DFT results

* W$_2$NbS$_3$Te$_3$ (Cm), free-standing 2D crystal, layer number N = 1: DFT-r2SCAN (remark: doubtful) work function Φ 4.99 eV
* Sn$_2$AuAg (Pnnm): DFT-r2SCAN density of electronic states g(E) within roughly 0.4 eV on either side of the Fermi level 0.335 states/eV per atom, AuSn–AgSn mixing energy (P63/mmc endmembers as reference) -12.81 meV atom⁻¹